We ran rev-vdW-DF2 on WP2 in C2/m and found that its density of states within about 0.4 eV of the Fermi energy is 0.333 states/eV per atom.